Simulation summary

Ge4Se3S (P-1), Ru interstitial (Ru_{i}), ordered alloy; r²SCAN+rVV10 (remark: this charge state isn't settled); QTAIM charge of the Ru atom with the defect in the 0 charge state -0.04 e